{"formula": "H3PO4 attack on a GaCl2(H2O)-AsH2 cluster representing GaAs with Ga–As bond rupture in aqueous medium", "case": "3 additional explicit waters, etchant concentration 1 mol/L, via initial coordination of the entering group to the metal", "xc": "ωB97M-V/C-PCM//B3LYP-D4", "remark": "this method missed its lab check; the metal has fewer neighbors than in many solids, so may react far more easily than its film; the metal may hold too few waters; ωB97M-V's barriers on metals are below measured ones", "ΔG‡ at 25 °C (maximum rise in G from the reactants or any prior minimum) [kJ/mol]": 76.9, "log10(k_Eyring/s⁻¹) per bond at 25 °C with 1 mol/L etchant": -0.7}
{"formula": "aqueous oxidation of the Si-Si bond of Si(OSiH3)(SiH3)(OH)-SiH3 (a cluster model of silicon with oxygen) by peracetic acid", "case": "extra explicit H2O: 3, etchant: 1 mol/L, reaction type: multistep oxidation", "xc": "ωB97M-V/C-PCM//B3LYP-D4", "remark": "this method missed its lab check", "ΔG‡ at 25 °C (maximum rise in G from the reactants or any prior minimum) [kJ/mol]": 89.8, "log10(k_Eyring/s⁻¹) per bond at 25 °C with 1 mol/L etchant": -2.9}
{"formula": "aqueous reaction Si(NHSiH3)2(NH2)-NH2 + OH⁻ (Si–N scission, SiN_x cluster model)", "case": "microsolvated by 3 extra waters, 1 mol/L etchant, associative route", "xc": "ωB97M-V/C-PCM//B3LYP-D4", "remark": "this method missed its lab check; ωB97M-V's Si-N barriers are far below those from measured etch rates", "ΔG‡ at 25 °C (maximum rise in G from the reactants or any prior minimum) [kJ/mol]": 61.6, "log10(k_Eyring/s⁻¹) per bond at 25 °C with 1 mol/L etchant": 2.0}
{"formula": "aqueous cleavage of the Ge-H bond of GeH(GeH3)2-H (a cluster model of germanium) by HO2⁻ (keeping its O-O bond)", "case": "3 additional explicit water molecules, 1 M etchant, direct pathway without adduct formation", "xc": "r2SCAN-D4/SMD//B3LYP-D4", "remark": "this method missed its lab check; ωB97M-V's barriers for Ge and SiGe are far above those from measured etch rates", "ΔG‡ at 25 °C (maximum rise in G from the reactants or any prior minimum) [kJ/mol]": 105.7, "log10(k_Eyring/s⁻¹) per bond at 25 °C with 1 mol/L etchant": -5.7}
{"formula": "the aqueous cleavage of the Si-O bond of Si(OH)2F-OSi(OH)3 (a cluster model of SiO2) by HF2⁻ with NH4⁺", "case": "3 further explicit waters, etchant at 1 mol/L, its parts already together, an alternative to the lowest path found, associative path", "xc": "ωB97M-V/SMD//B3LYP-D4", "remark": "this method missed its lab check", "ΔG‡ at 25 °C (maximum rise in G from the reactants or any prior minimum) [kJ/mol]": 48.9}
{"formula": "water-induced Si-C bond scission in the Si(OH)3-CH2SiH3 cluster model of SiC or SiCO in aqueous solution", "case": "2 further explicit waters, in pure water, a second alternative to the lowest path found, dissociative path", "xc": "LC-ωPBE-D3(BJ)/SMD//B3LYP-D4", "remark": "this method missed its lab check", "ΔG‡ at 25 °C (maximum rise in G from the reactants or any prior minimum) [kJ/mol]": 210.4}
{"formula": "wet-etch step in which aqueous F⁻ breaks the B-N bond of the SiBN cluster model B(OH)2-NHSiH3", "case": "3 additional explicit waters, etchant concentration 1 mol/L, associative mechanism, alternative to the lowest-energy path located", "xc": "ωB97M-V/C-PCM//B3LYP-D4", "remark": "this method missed its lab check", "ΔG‡ at 25 °C (maximum rise in G from the reactants or any prior minimum) [kJ/mol]": 70.9}
{"formula": "Ge-Si bond oxidation in SiGe (modeled as a GeH2(SiH3)-SiH3 cluster) by peracetic acid (PAA) in aqueous solution", "case": "concerted oxidation with 3 additional explicit waters, etchant concentration 1 mol L⁻¹", "xc": "DLPNO-CCSD(T)/CBS//B3LYP-D4 plus ωB97M-V/SMD solvation", "remark": "this method missed its lab check; ωB97M-V's barriers for Ge and SiGe are far above those from measured etch rates", "ΔG‡ at 25 °C (maximum rise in G from the reactants or any prior minimum) [kJ/mol]": 114.5, "log10(k_Eyring/s⁻¹) per bond at 25 °C with 1 mol/L etchant": -7.3}
{"formula": "aqueous cleavage of the Si-Si bond of Si(OH)-Si at a corner of a ten-atom cage cut from silicon and capped with H, as on a (111) face (a cluster model of silicon) by HF", "case": "microsolvated by 3 extra waters, 1 mol/L etchant, associative route", "xc": "ωB97M-V/C-PCM//B3LYP-D4", "remark": "this method missed its lab check; rough, as its top isn't a saddle", "ΔG‡ at 25 °C (maximum rise in G from the reactants or any prior minimum) [kJ/mol]": 98.1, "log10(k_Eyring/s⁻¹) per bond at 25 °C with 1 mol/L etchant": -4.4}
{"formula": "aqueous cleavage of the Si-Ge bond of Si(OSiH3)(GeH3)2-GeH3 (a cluster model of SiGe under its native oxide) by HF", "case": "microsolvated by 3 extra waters, 1 mol/L etchant, associative route", "xc": "ωB97M-V/C-PCM//B3LYP-D4", "remark": "this method missed its lab check; ωB97M-V's barriers for Ge and SiGe are far above those from measured etch rates", "ΔG‡ at 25 °C (maximum rise in G from the reactants or any prior minimum) [kJ/mol]": 92.0, "log10(k_Eyring/s⁻¹) per bond at 25 °C with 1 mol/L etchant": -3.3}
{"formula": "HCl attack on an YCl2(H2O)-OY(OH)2(H2O) cluster representing Y2O3 with Y–O bond rupture in aqueous medium", "case": "extra explicit H2O: 3, etchant: 1 mol/L, preassociated, pathway: metal binds incoming ligand first", "xc": "ωB97M-V/C-PCM//B3LYP-D4", "remark": "this method missed its lab check; the metal has fewer neighbors than in many solids, so may react far more easily than its film; the metal may hold too few waters; ωB97M-V's barriers on metals are below measured ones; forms with a further bridge, which can be much lower, were left out", "ΔG‡ at 25 °C (maximum rise in G from the reactants or any prior minimum) [kJ/mol]": 110.0, "common logarithm of the transition-state theory (TST) rate per bond per second with 1 molar pre-associated etchant at 25 °C": -6.5}
{"formula": "aqueous oxidation of the Si-Si bond of SiF-Si across the dimer of a nine-atom cage cut from Si(100) and capped with H (a cluster model of silicon) by HO2⁻", "case": "extra explicit H2O: 3, etchant: 1 mol/L, reaction type: multistep oxidation", "xc": "PBE0-D3(BJ)/SMD//B3LYP-D4", "remark": "this method missed its lab check", "effective activation Gibbs energy at 25 °C (maximum rise above the lowest preceding minimum, reactants and off-path minima included) [kJ/mol]": 44.4, "log10(k_Eyring/s⁻¹) per bond at 25 °C with 1 mol/L etchant": 5.0}
{"formula": "breaking of the silicon-silicon bond in Si(OH)3-SiH3 (a molecular model of silicon) by the HF2⁻ ion in water", "case": "microsolvated by 2 extra waters, 1 mol/L etchant, associative route", "xc": "LC-ωPBE-D3(BJ)/SMD//B3LYP-D4", "remark": "this method missed its lab check", "ΔG‡ at 25 °C (maximum rise in G from the reactants or any prior minimum) [kJ/mol]": 73.5, "log10(k_Eyring/s⁻¹) per bond at 25 °C with 1 mol/L etchant": -0.1}
{"formula": "breaking of the Si-Ge bond in a cluster model of SiGe, Si(GeH3)3-GeH3, on reaction with HF2⁻ in the aqueous phase", "case": "microsolvated by 3 extra waters, 1 mol/L etchant, associative route", "xc": "r2SCAN-D4/SMD//B3LYP-D4", "remark": "this method missed its lab check; ωB97M-V's barriers for Ge and SiGe are far above those from measured etch rates", "ΔG‡ at 25 °C (maximum rise in G from the reactants or any prior minimum) [kJ/mol]": 104.4, "log10(k_Eyring/s⁻¹) per bond at 25 °C with 1 mol/L etchant": -5.5}
{"formula": "the aqueous cleavage of the In-O bond of InF2(H2O)-OIn(OH)2(H2O) (a cluster model of In2O3) by HCl", "case": "3 further explicit waters, etchant at 1 mol/L, its parts already together, an alternative to the lowest path found, a path on which the metal first binds the new group", "xc": "PBE0-D3(BJ)/SMD//B3LYP-D4", "remark": "this method missed its lab check; the metal has fewer neighbors than in many solids, so may react far more easily than its film; the metal may hold too few waters; ωB97M-V's barriers on metals are below measured ones; forms with a further bridge, which can be much lower, were left out", "ΔG‡ at 25 °C (maximum rise in G from the reactants or any prior minimum) [kJ/mol]": 48.2}
{"formula": "aqueous HO2⁻ etch step that breaks the Sn-O bond of the SnO2 model cluster Sn(OH)3-OSn(OH)3 but not the etchant's O-O bond", "case": "3 additional explicit waters, etchant concentration 1 mol/L, via initial coordination of the entering group to the metal", "xc": "LC-ωPBE-D3(BJ)/SMD//B3LYP-D4", "remark": "this method missed its lab check; the metal has fewer neighbors than in many solids, so may react far more easily than its film; the metal may hold too few waters; ωB97M-V's barriers on metals are below measured ones; forms with a further bridge, which can be much lower, were left out", "ΔG‡ at 25 °C (maximum rise in G from the reactants or any prior minimum) [kJ/mol]": 36.9, "log10(k_Eyring/s⁻¹) per bond at 25 °C with 1 mol/L etchant": 6.3}
{"formula": "breaking of the Si-O bond in a cluster model of SiO2, Si(OSiH3)(OH)2-OSiH3, on reaction with H2F3⁻ in the aqueous phase", "case": "microsolvated by 3 extra waters, 1 mol/L etchant, associative route", "xc": "LC-ωPBE-D3(BJ)/SMD//B3LYP-D4", "remark": "this method missed its lab check", "ΔG‡ at 25 °C (maximum rise in G from the reactants or any prior minimum) [kJ/mol]": 61.2, "log10(k_Eyring/s⁻¹) per bond at 25 °C with 1 mol/L etchant": 2.1}
{"formula": "H3PO4-aided aqueous reaction of water with the SiO2 model cluster Si(OH)2F-OSi(OH)3 that breaks the Si–O bond", "case": "microsolvated by 3 extra waters, 1 mol/L etchant, associative route", "xc": "PBE0-D3(BJ)/SMD//B3LYP-D4", "remark": "this method missed its lab check", "ΔG‡ at 25 °C (maximum rise in G from the reactants or any prior minimum) [kJ/mol]": 46.6, "log10(k_Eyring/s⁻¹) per bond at 25 °C with 1 mol/L etchant": 4.6}
{"formula": "aqueous hydrolysis of the Si–O bond in the Hf silicate model cluster Si(OH)3-OHf(OH)3 with the assistance of H3PO4", "case": "microsolvated by 3 extra waters, 1 mol/L etchant, associative route", "xc": "r2SCAN-D4/SMD//B3LYP-D4", "remark": "this method missed its lab check; the metal has fewer neighbors than in many solids, so may react far more easily than its film; the metal may hold too few waters; forms with a further bridge, which can be much lower, were left out", "ΔG‡ at 25 °C (maximum rise in G from the reactants or any prior minimum) [kJ/mol]": 84.1, "log10(k_Eyring/s⁻¹) per bond at 25 °C with 1 mol/L etchant": -1.9}
{"formula": "aqueous cleavage of the Si-O bond of SiF2-O in the ring SiF2O(SiH2O)3 (a cluster model of SiO2) by F⁻", "case": "3 additional explicit waters, etchant concentration 1 mol/L, associative mechanism, alternative to the lowest-energy path located", "xc": "ωB97M-V/C-PCM//B3LYP-D4", "remark": "this method missed its lab check", "ΔG‡ at 25 °C (maximum rise in G from the reactants or any prior minimum) [kJ/mol]": 54.2}
{"formula": "NH3-aided aqueous reaction of water with the SiGe model cluster Ge(SiH3)(OH)2-SiH3 that breaks the Ge–Si bond", "case": "3 additional explicit waters, etchant concentration 1 mol/L, direct mechanism with no adduct formation, alternative to the lowest-energy path located", "xc": "ωB97M-V/C-PCM//B3LYP-D4", "remark": "this method missed its lab check; ωB97M-V's barriers for Ge and SiGe are far above those from measured etch rates", "ΔG‡ at 25 °C (maximum rise in G from the reactants or any prior minimum) [kJ/mol]": 110.4}
{"formula": "the aqueous cleavage of the Si-N bond of SiH-NH at a corner of the cage Si4(NH)6, whose other corners bear H (a cluster model of silicon nitride) by HF with H3O⁺", "case": "3 further explicit waters, etchant at 1 mol/L, its parts already together, an alternative to the lowest path found, direct path with no adduct", "xc": "r2SCAN-D4/SMD//B3LYP-D4", "remark": "this method missed its lab check; ωB97M-V's Si-N barriers are far below those from measured etch rates", "ΔG‡ at 25 °C (maximum rise in G from the reactants or any prior minimum) [kJ/mol]": 0.0}
{"formula": "the aqueous cleavage of the Si-N bond of Si(NH2)2F-NHSiH3 (a cluster model of silicon nitride) by HF with H3O⁺", "case": "3 further explicit waters, etchant at 1 mol/L, its parts already together, associative path", "xc": "DLPNO-CCSD(T)/CBS//B3LYP-D4 plus ωB97M-V/SMD solvation", "remark": "this method missed its lab check; probably overstates the barrier, as another protonated group would leave first; ωB97M-V's Si-N barriers are far below those from measured etch rates", "ΔG‡ at 25 °C (maximum rise in G from the reactants or any prior minimum) [kJ/mol]": 30.2, "common logarithm of the transition-state theory (TST) rate per bond per second with 1 molar pre-associated etchant at 25 °C": 7.5}
{"formula": "reaction of F⁻ with the Si(SiH3)3–Cl cluster model of halogen-etched Si that breaks the Si–Cl bond in water", "case": "1 further explicit water, etchant at 1 mol/L, associative path", "xc": "ωB97M-V/C-PCM//B3LYP-D4", "remark": "this method missed its lab check; rough, as its top isn't a saddle; with so few waters the separated reactants lie too high, so the etchant seems too reactive", "ΔG‡ at 25 °C (maximum rise in G from the reactants or any prior minimum) [kJ/mol]": 30.7, "log10(k_Eyring/s⁻¹) per bond at 25 °C with 1 mol/L etchant": 7.4}